We ran HSE06 on r2SCAN geometries on an O atom (bonded to 4 In and 1 Zn; 3.71 Å from the defect) at interstitial H (charge -1; as a hydroxyl; nearest metals In at 2.6 Å, In at 2.8 Å, In at 2.8 Å, In at 2.8 Å and In at 3.2 Å) in amorphous InZnO_x (In/Zn = 2/1) (remark: such values missed their lab check; a learned potential made the glass; it may ionize in a larger cell; metals trap two of the electrons, and in HSE06 such forms are almost never as stable as charge +1; includes a lasting rearrangement of the glass) and found that its quadrupole coupling C_Q of ¹⁷O is 1.82 MHz. We ran DFT-PBEsol on polar orthorhombic (Pca21) HfO2 with Gd on 12.5% of the cation sites and compensating vacancies on 3.12% of the O sites (clamped to the polar phase's (111) plane at 0% biaxial strain, in its own lowest orientation, one quasi-random Hf28Gd4O62 cell) (remark: not checked against measurements) and found that its shortest edge of the pseudocubic cell is 5.072 Å, its middle edge of the pseudocubic cell is 5.121 Å and its longest edge of the pseudocubic cell is 5.244 Å.